First-principles data

1. cubic AgAl5S8 (F-43m), T/K = 600: DFT-r2SCAN cubic anharmonicity of the forces at classical thermal amplitudes as a percentage of the harmonic term 23, percentage contribution of four-phonon processes to the scattering of heat-carrying phonons 12, percent of lattice heat conduction due to interband phonon tunneling 27
2. monoclinic YCrOTe2 (C2/m), T/K = 600: DFT-r2SCAN cubic anharmonicity of the forces at classical thermal amplitudes as a percentage of the harmonic term 26, percentage contribution of four-phonon processes to the scattering of heat-carrying phonons 12, percent of lattice heat conduction due to interband phonon tunneling 11
3. monoclinic Ca2LuRuO6 (P2_1/c), T/K = 300: DFT-r2SCAN cubic anharmonicity of the forces at classical thermal amplitudes as a percentage of the harmonic term 16, percentage contribution of four-phonon processes to the scattering of heat-carrying phonons 9, percent of lattice heat conduction due to interband phonon tunneling 11
4. defect chalcopyrite ZnGa2Se4, T/K = 300: DFT-r2SCAN cubic anharmonicity of the forces at classical thermal amplitudes as a percentage of the harmonic term 18, percentage contribution of four-phonon processes to the scattering of heat-carrying phonons 8, percent of lattice heat conduction due to interband phonon tunneling 1
5. Zn2SiO4 phase II, T/K = 600: DFT-r2SCAN cubic anharmonicity of the forces at classical thermal amplitudes as a percentage of the harmonic term 21, percentage contribution of four-phonon processes to the scattering of heat-carrying phonons 13, percent of lattice heat conduction due to interband phonon tunneling 9
6. tetragonal Gd2Hf2O5S2 (I4/mmm), T/K = 600: DFT-r2SCAN cubic anharmonicity of the forces at classical thermal amplitudes as a percentage of the harmonic term 20, percentage contribution of four-phonon processes to the scattering of heat-carrying phonons 11, percent of lattice heat conduction due to interband phonon tunneling 11
7. cubic Cu3MoS4 (P-43m), T/K = 600: DFT-r2SCAN cubic anharmonicity of the forces at classical thermal amplitudes as a percentage of the harmonic term 30, percentage contribution of four-phonon processes to the scattering of heat-carrying phonons 21, percent of lattice heat conduction due to interband phonon tunneling 9
8. trigonal Ba3Bi2FeO9 (P-3m1), T/K = 300: r2SCAN+U cubic anharmonicity of the forces at classical thermal amplitudes as a percentage of the harmonic term 18, percentage contribution of four-phonon processes to the scattering of heat-carrying phonons 18, percent of lattice heat conduction due to interband phonon tunneling 27
9. orthorhombic LiCaSb (Pnma), T/K = 300: DFT-r2SCAN cubic anharmonicity of the forces at classical thermal amplitudes as a percentage of the harmonic term 19, percentage contribution of four-phonon processes to the scattering of heat-carrying phonons 8, percent of lattice heat conduction due to interband phonon tunneling 3
10. SrSnOTe (Pnma), at 600 K: r2SCAN+rVV10 cubic anharmonicity of the forces at classical thermal amplitudes as a percentage of the harmonic term 29, percentage contribution of four-phonon processes to the scattering of heat-carrying phonons 21, percent of lattice heat conduction due to interband phonon tunneling 28
11. trigonal LaFeTeO6 (P-31c), T/K = 300: r2SCAN+U cubic anharmonicity of the forces at classical thermal amplitudes as a percentage of the harmonic term 14, percentage contribution of four-phonon processes to the scattering of heat-carrying phonons 4, percent of lattice heat conduction due to interband phonon tunneling 6
12. orthorhombic Ba2SeS (Pmmn), T/K = 600: r2SCAN+rVV10 cubic anharmonicity of the forces at classical thermal amplitudes as a percentage of the harmonic term 28, percentage contribution of four-phonon processes to the scattering of heat-carrying phonons 14, percent of lattice heat conduction due to interband phonon tunneling 7
13. tetragonal Ge3Si (P-4m2), T/K = 600: DFT-r2SCAN cubic anharmonicity of the forces at classical thermal amplitudes as a percentage of the harmonic term 20, percentage contribution of four-phonon processes to the scattering of heat-carrying phonons 15, percent of lattice heat conduction due to interband phonon tunneling 0.00
14. rhombohedral CaPd(BO3)2 (R-3), T/K = 600: DFT-r2SCAN cubic anharmonicity of the forces at classical thermal amplitudes as a percentage of the harmonic term 19, percentage contribution of four-phonon processes to the scattering of heat-carrying phonons 10, percent of lattice heat conduction due to interband phonon tunneling 6
15. Na4SnSe4 (P-421c), at 300 K: r2SCAN+rVV10 cubic anharmonicity of the forces at classical thermal amplitudes as a percentage of the harmonic term 24, percentage contribution of four-phonon processes to the scattering of heat-carrying phonons 10, percent of lattice heat conduction due to interband phonon tunneling 19
16. orthorhombic YScS3 (Pnma), T/K = 300: DFT-r2SCAN cubic anharmonicity of the forces at classical thermal amplitudes as a percentage of the harmonic term 16, percentage contribution of four-phonon processes to the scattering of heat-carrying phonons 9, percent of lattice heat conduction due to interband phonon tunneling 14
17. orthorhombic IO2F (P2_12_12_1), T/K = 300: r2SCAN+rVV10 cubic anharmonicity of the forces at classical thermal amplitudes as a percentage of the harmonic term 15, percentage contribution of four-phonon processes to the scattering of heat-carrying phonons 9, percent of lattice heat conduction due to interband phonon tunneling 10
18. cubic Tm2O3, T/K = 600: DFT-r2SCAN cubic anharmonicity of the forces at classical thermal amplitudes as a percentage of the harmonic term 20, percentage contribution of four-phonon processes to the scattering of heat-carrying phonons 5, percent of lattice heat conduction due to interband phonon tunneling 13
19. monoclinic CaP2S6 (C2/c), T/K = 600: DFT-r2SCAN cubic anharmonicity of the forces at classical thermal amplitudes as a percentage of the harmonic term 24, percentage contribution of four-phonon processes to the scattering of heat-carrying phonons 26, percent of lattice heat conduction due to interband phonon tunneling 43
20. hexagonal Sm3MnGaS7 (P6_3), T/K = 300: DFT-r2SCAN cubic anharmonicity of the forces at classical thermal amplitudes as a percentage of the harmonic term 18, percentage contribution of four-phonon processes to the scattering of heat-carrying phonons 4, percent of lattice heat conduction due to interband phonon tunneling 12
21. orthorhombic Ba2AlSbSe5 (Cmc2_1), T/K = 300: r2SCAN+rVV10 cubic anharmonicity of the forces at classical thermal amplitudes as a percentage of the harmonic term 20, percentage contribution of four-phonon processes to the scattering of heat-carrying phonons 17, percent of lattice heat conduction due to interband phonon tunneling 28
22. SrHCl (P4/nmm), at 300 K: DFT-r2SCAN cubic anharmonicity of the forces at classical thermal amplitudes as a percentage of the harmonic term 19, percentage contribution of four-phonon processes to the scattering of heat-carrying phonons 17, percent of lattice heat conduction due to interband phonon tunneling 3
23. rutile NiF2 (P42/mnm), at 300 K: r2SCAN+U cubic anharmonicity of the forces at classical thermal amplitudes as a percentage of the harmonic term 20, percentage contribution of four-phonon processes to the scattering of heat-carrying phonons 10, percent of lattice heat conduction due to interband phonon tunneling 1
24. monoclinic Sr2EuRuO6 (P2_1/c), T/K = 300: DFT-r2SCAN cubic anharmonicity of the forces at classical thermal amplitudes as a percentage of the harmonic term 16, percentage contribution of four-phonon processes to the scattering of heat-carrying phonons 7, percent of lattice heat conduction due to interband phonon tunneling 13